First-principles data

r2SCAN-L gives neutral Arᵢ in Ba₄Cu₃O₆Se [Im-3m, No. 229] (28-atom supercell, referenced to the pure elements) (remark: doubtful: it includes the strain energy of another functional's geometry) a defect formation energy of 4.1 eV.

MACE-MPA-0 (machine-learned potential) gives neutral V_Au in BaAuAgGe₂ [I-4m2, No. 119] (25-atom supercell, referenced to the pure elements) a defect formation energy of 1.0 eV.

r2SCAN predicts that neutral V_Sn in Sr₂SbSnAs [P-1, No. 2] (30-atom supercell, referenced to the pure elements) has a defect formation energy of 1.3 eV.

r2SCAN+rVV10 predicts that a neutral Sc-on-Al antisite in ScPt3Al2 [P63/mmc] (48-atom cell, from the pure elements) has a defect formation energy of 0.1 eV.

optB86b-vdW gives neutral V_Cd (site 2 of 6) in MgCd₆HgTe₈ [P1, No. 1] (32-atom supercell, referenced to the pure elements) (remark: doubtful: it includes the strain energy of another functional's geometry) a defect formation energy of 2.4 eV.

LDA predicts that neutral Ge_Te (site 1 of 5) in Ge₃Sb₂SeTe₅ [Cm, No. 8] (33-atom supercell, referenced to the pure elements) (remark: doubtful: it includes the strain energy of another functional's geometry) has a defect formation energy of 1.0 eV.

PBEsol gives a neutral Sn-on-In antisite in Ag8In2Sn [P-1] (33-atom cell, from the pure elements) a defect formation energy of 0.2 eV.

PET-MAD-S 1.6 (machine-learned potential) predicts that a neutral Mg-on-La antisite in CaMg6La [P-6m2] (48-atom cell, from the pure elements) has a defect formation energy of 0.6 eV.

HSE06 gives neutral v_Ir (site 2 of 2) in VMoIr₆ [P-6m2, No. 187] (24-atom supercell, referenced to the pure elements) (remark: doubtful: it includes the strain energy of another functional's geometry) a defect formation energy of 3.1 eV.

PET-OMat-S (machine-learned potential) predicts that a neutral Te vacancy (site 2 of 3) in MgSn4Te5 [C2/m] (30-atom cell, from the pure elements) has a defect formation energy of 1.9 eV.

r2SCAN+rVV10 gives neutral Csᵢ in CsKIn₂Pb₂ [P4mm, No. 99] (24-atom supercell, referenced to the pure elements) (remark: doubtful) a defect formation energy of 0.7 eV.

AM05 predicts that neutral Sbᵢ in In₄Al₂P₅Sb [P1, No. 1] (48-atom supercell, referenced to the pure elements) (remark: doubtful: it includes the strain energy of another functional's geometry) has a defect formation energy of 3.5 eV.

PBEsol predicts that neutral V_Sc (12-fold site) in Sc₂Pd₂Ge₃ [P2₁/m, No. 11] (28-atom supercell, referenced to the pure elements) has a defect formation energy of 3.1 eV.

optB88-vdW predicts that a neutral Te vacancy (site 9 of 9) in BiSb5Te9 [P3m1] (45-atom cell, from the pure elements) (remark: doubtful: it includes the strain energy of another functional's geometry) has a defect formation energy of 1.6 eV.

HSE06 gives a neutral K vacancy (site 2 of 2) in K2CdPbO4 [P2/m] (32-atom cell, from the pure elements) (remark: doubtful: it includes the strain energy of another functional's geometry) a defect formation energy of 3.7 eV.

r2SCAN predicts that a neutral Mn-on-Nb antisite (next to 12 Mn, 3 Nb and 1 W) in Nb3WMn8 [P3m1] (36-atom cell, from the pure elements) (remark: doubtful) has a defect formation energy of -2.8 eV.